Compound; Case; Method; Remark; BDE at 298 K [kJ mol⁻¹]
the gas-phase reaction BrF3 → BrF2 + F; -; CCSD(T)//PBE0-D3(BJ); not checked against measurements; 228.2
gas-phase reaction Zn(acac)2(C2H4) → Zn(acac)2 + C2H4; acac: acetylacetonato; ωB97M(2)//PBE0-D3(BJ); "not checked against measurements; a ligand is only loosely held"; 11.5
the gas-phase reaction MoF3(OH)2 → MoF3(OH) + OH; -; CCSD(T)//PBE0-D3(BJ); not checked against measurements; 339.6
gas-phase reaction GeCl2(C2H4) → GeCl2 + C2H4; -; ωB97M(2)//PBE0-D3(BJ); "not checked against measurements; a ligand is only loosely held"; 22.3